First-principles data

formula & symmetry & system & functional & remark & result \\
\hline
amorphous HfO₂ with a surface OH density of 6.7 nm⁻² & - & O atom (in CH3O3S; bonded to S) of reacted MeSO3H (split into CH3O3S (on Hf) and H (on O)), surface concentration Γ = 0.84 nm⁻² & PBEsol ΔSCF on r²SCAN+rVV10 geometries & its lab check passed, but had no case like this; one small patch, and a learned potential made the glass; other products may be lower & O 1s core-electron binding energy (CEBE) from the adsorbate-free substrate's vacuum level on a scale anchored to one measured line 536.23 eV; O 1s CLS relative to the substrate component 1.72 eV \\
amorphous oxide of Ga and Zn in the atomic ratio 5:1 & - & Ga atom (neighbours O at 1.88, 1.90 and 1.90 Å; nearest metal Ga at 2.83 Å; 1.98 Å from the defect) with the most spin in its sphere at an O vacancy (charge +1; the missing O was bonded to 3 Ga; nearest metals Ga at 2.0 Å, Ga at 2.4 Å, Ga at 2.5 Å, Ga at 3.1 Å and Zn at 3.5 Å) & HSE06 on r²SCAN geometries & a learned potential made the glass; this form is never the stable one in HSE06 & local s spin magnetization inside the PAW sphere 0.201 electrons; p-orbital spin population in the atom's PAW sphere 0.134 electrons; d-projected spin population within the atomic PAW sphere 0.004 electrons \\
3C-CSi & - & Ba substituting for C, q = +4, defect density 1×10²⁰ cm⁻³, RTA at 300 K, without phonon-carrier scattering & HSE06 (partly with r²SCAN force constants) + T-matrix and Boltzmann transport & the same calculation in r2SCAN missed its lab check on dopants that give free carriers; the defect's scattering is probably a little low; from a small supercell, whose images affect the defect strongly & frequency below which phonons carry 50% of the heat 4.7 THz; phonon mean free path (MFP) at which cumulative κ reaches 50% of the total 230 nm \\
Si–N bond-breaking reaction between OH⁻ and SiF₂-NH in the Si3N4 model ring SiF₂NH(SiH₂NH)₂ under aqueous conditions & - & 3 extra explicit H2O, [etchant] = 1 M, associative pathway & ωB97M-V/C-PCM//B3LYP-D4 & this method missed its lab check; in ωB97M-V/SMD it lies below a neighboring minimum, so is no barrier from that side & Gibbs free energy of TS3 (Si-N bond cleavage and H transfer) relative to the separated reactants at 25 °C 3.2 kJ/mol \\
amorphous SiO2 with 4.1 OH per nm² & - & MoO2Cl2 adsorbed on a full inhibitor layer of acetic acid (bound by AcOH + OH* → C2H3O2* + H2O; 3.4 per nm²), 1.45 nm² cell & transition-state theory on r²SCAN+rVV10 & not checked against measurements; one patch of a glass that a learned potential made; the slab has a lower form; with estimated vibrations & molecular desorption activation energy from the local Arrhenius slope at 400 °C 0.79 eV; log10 A (s⁻¹), molecular desorption, 400 °C 17.8; log10 of the rate constant for non-dissociative desorption in s⁻¹ at 250 °C 10.2; log10 of the rate constant for non-dissociative desorption in s⁻¹ at 400 °C 11.9; log10 of the rate constant for non-dissociative desorption in s⁻¹ at 550 °C 13.0 \\
amorphous InGaZnO_x (In/Ga/Zn molar ratio 2/1/1) & - & O atom (bonded to 1 In, 1 Ga and 1 Zn; 2.62 Å from the defect) at an O vacancy holding two H (charge 0; as two H on metals; the missing O was bonded to 2 Ga and 1 Zn; nearest metals Ga at 1.9 Å, Zn at 1.9 Å, Ga at 2.2 Å, Ga at 2.8 Å and In at 3.6 Å) & LAK on r²SCAN geometries & such values missed their lab check; a learned potential made the glass; includes a lasting rearrangement of the glass & electric quadrupole coupling constant C_Q of the O-17 nucleus 4.82 MHz \\
N₂OSi₂ & - & recoiling O atom, sinoite phase, lattice parameters c < b < a, knock-on atom bound to 2 Si, supercell of 200 atoms at 0 K, launched with 13.1 eV in the [0.31 -1 -0.4] direction, 80° from head-on toward a bonded neighbour, N atom 4.1 Å ahead and 0.8 Å off the launch line, single run & r²SCAN molecular dynamics & - & recoil atom displacement after 27.98 fs 2.19 Å; recoil atom displacement after 42.63 fs 2.53 Å; recoil atom displacement after 63.68 fs 2.91 Å; recoil atom displacement after 95.26 fs 3.28 Å; recoil atom displacement after 140.87 fs 3.45 Å; recoil atom displacement after 211.05 fs 3.60 Å \\
antiparallel PtSe₂/HfS₂ heterobilayer (PtSe₂ on top) sliding from AbC AcB to AbC BaC stacking & - & stacking sequence read from the bottom up, capital letters denote anions, lattice-matched by strain & optB86b-vdW & not checked against measurements & lattice constant 3.659 Å; change in the electrostatic potential offset (upper vacuum plateau minus lower) -96.5 mV; switchable 2D polarization (half the absolute change in out-of-plane dipole moment per unit area) 0.427 pC/m \\
GaN & - & Mo substituting for Ga, q = +3, without phonon-carrier scattering, orientational average & HSE06 (partly with r²SCAN force constants) + T-matrix and Boltzmann transport & the same calculation in r2SCAN missed its lab check on dopants that give free carriers; the defect's scattering is probably a little low; from a small supercell, whose images affect the defect strongly & critical defect density nc for a 10% loss of lattice thermal conductivity (LTC) at 300 K 5.7e+18 cm^-3; critical defect density nc for a 50% loss of lattice thermal conductivity (LTC) at 300 K 1.1e+20 cm^-3 \\
Ge & Fd-3m, #227 & Ga on Ge's site at the extrinsic stacking fault on (111), net charge 0, dopant plus its carrier, as at high doping levels & PBEsol on rescaled r²SCAN geometries (VASP) & not checked against measurements & E_seg at the site nearest the fault plane, negative for binding -0.008 eV; E_seg at the most stable site near the fault, negative for binding -0.008 eV \\
Si & - & substitutional In paired with a C interstitial, charge -1, atom: Si with 1 C at 1.78 Å, 3 Si at 2.32 to 2.46 Å and 1 In at 2.71 Å, 1.8 Å from the defect & PBEsol ΔSCF on r²SCAN geometries & such values missed their lab check; one k-point can split like atoms by about 0.3 eV; the frozen core may make Si's shifts 10 to 20% too large & Si 2p core-level shift relative to the perfect crystal -0.23 eV \\
one K atom on free-standing monolayer 1H-MoS2 with a vacancy of one Mo and three of its S neighbours (cut from the upper face) & - & where it lands from above & r²SCAN+rVV10 & - & Bader charge on the K atom 0.89 e; local magnetic moment on the K atom from Hirshfeld partitioning 0.01 μB; total magnetisation 1 μB; minimum K–S separation 3.32 Å; minimum K–Mo separation 3.64 Å \\
pristine TiN(100) & - & (2,4-dimethylpentadienyl)(ethylcyclopentadienyl)ruthenium adsorbed on a full inhibitor layer of bis(dimethylamino)dimethylsilane (bound by SiMe2(NMe2)2 → SiC4H12N* + C2H6N*; 1.1 per nm²), less one molecule per cell,, lateral cell area 1.78 nm², under 10 Pa of gas & transition-state theory on optB88-vdW//r²SCAN+rVV10 & not checked against measurements; its electronic state is in doubt; with estimated vibrations & log10 θeq of the intact molecule at 250 °C, neglecting reactions -3.4 \\
SiH2 adsorbed on Si-terminated CoSi2(111) & - & - & r²SCAN+rVV10//rev-vdW-DF2 & the same calculation in rev-vdW-DF2 missed its lab check & energy of formation from SiH₄(g) and H₂(g) -0.97 eV \\
bare NiSi(010), in the setting Pnma, whose b is the shortest axis & - & surface Ni atom (bonded to 4 Si, and to Si of the adsorbate; level with the adsorbate-free surface's top heavy atom) beside reacted Si2Cl6 (split into Cl4Si2 (on Ni and Si) and 2 × Cl (on Si)), coverage 0.89 per nm² & PBEsol ΔSCF on r²SCAN+rVV10 geometries & its lab check passed, but had no case like this; the thin slab distorts; the surface is metastable, as it has a lower form; its calibration, in a metal, may not carry over; other products may be lower & Ni 2p3/2 core-level binding energy (CLBE, Fermi-level reference, aligned to one measured peak) 853.63 eV \\
isolated F atom on suspended pristine monolayer h-BN & - & - & HSE06-D3(BJ) on r²SCAN+rVV10 geometries & barely checked against measurements & Eb (most stable site, vs. free atom, positive when bound) 1.09 eV; energy relative to ½ F2 (at its deepest site) -0.33 eV \\
BF₂* → BF* + F* on Mo(321) precovered with 23.4 B/nm² & - & surface cell area 1.11 nm² & harmonic transition-state theory on rev-vdW-DF2 & this method missed its lab check on clean surfaces' barriers; the surface itself rearranges; the layer rearranges into a lower form than its reference; the layer has a lower arrangement that the search missed; the barrier may be too high, as the path starts above the reactants' lowest state & log10 of the site-normalized backward rate constant in s⁻¹ at unit coverages, 300 °C 4.8 \\
wurtzite-type AlN containing Zr at 6.25% of cation sites and charge-balancing cation vacancies at 2.08% of cation sites & - & (0001) film, equibiaxial strain -3%, one SQS realization, cell contents Al₄₄Zr₃N₄₈ & r²SCAN+rVV10 & the same calculation in HSE06 missed its lab check & theoretical band gap (counting any defect levels) 2.84 eV \\
amorphous In-Ga-Zn oxide (In:Ga:Zn = 4:1:1) & - & O atom (bonded to 2 In and 1 Ga; 2.86 Å from the defect) at an O vacancy (charge +2; the missing O was bonded to 3 In and 1 Ga; nearest metals In at 2.2 Å, In at 2.3 Å, In at 2.4 Å, Ga at 2.4 Å and In at 3.1 Å) & DFT (r2SCAN) & not checked against measurements; a learned potential made the glass; without the cell's charged background, about 0.2 eV higher per unit of positive charge; with the core hole its sign may differ & O 1s binding energy shift in the initial-state approximation, relative to the O mean in the pristine film 0.56 eV; initial-state chemical shift of the O 1s XPS binding energy from the same atom's defect-free value 0.39 eV \\
monoclinic O₂Zr & - & N substituting for O paired with a missing O atom, charge 0, spin 1/2, on the O site with 4 Zr at a mean 2.21 Å and the O site with 3 Zr at a mean 2.09 Å, about C1 symmetry, nucleus: Zr with 6 O at 2.08 to 2.28 Å and 1 N at 2.21 Å, 6.23 Å from the atom with the most spin & hybrid DFT (HSE06) & - & net unpaired spin inside the atomic Voronoi polyhedron 0.008 electrons; integrated s spin density inside the atomic PAW sphere 0.002 electrons; d-orbital spin population in the atom's PAW sphere 0.005 electrons \\
Cu2TiAl & Fm-3m & averaged over orientations, single crystal with fully diffuse surfaces & PBEsol + a Boltzmann size-effect model & not checked against measurements; its bulk resistivity comes from a calculation that missed its lab check & thin-film resistivity at 295 K and 5 nm thickness 27.4 μΩ·cm; thin-film resistivity at 295 K and 10 nm thickness 21.7 μΩ·cm; thin-film resistivity at 295 K and 20 nm thickness 18.8 μΩ·cm; thin-film resistivity at 295 K and 50 nm thickness 17.2 μΩ·cm \\
gas-phase dissociative ionization e⁻ + Y(OMe)3 → Y(OMe)2 + OCH3⁺ (rearranged) + 2 e⁻ & - & - & ωB97M-V//ωB97X-D3(BJ) & not checked against measurements & 0 K thermochemical threshold energy 11.92 eV \\
Mo(cyclo[CCHCHCHCH])Cp adsorbed on Si-terminated tetragonal MoSi2(112) & - & - & RPBE//rev-vdW-DF2 & the same calculation in rev-vdW-DF2 missed its lab check; some starts fell apart, so it may be short-lived & ΔEf (vs. Mo(s), CH₄(g), H₂(g)) 12.56 eV \\
GaInO₄Zn & P2/m, #10 & Si substituting for Ga paired with a native O interstitial, Ga and Zn ordered in rows, charge 0, spin 1/2, about C1 symmetry, nucleus: O with 1 Si at 1.70 Å and 1 Zn at 1.93 Å, part of the defect and with the most spin & hybrid DFT (HSE06) & this charge is never the stable one & p-orbital spin population in the atom's PAW sphere 0.451 electrons \\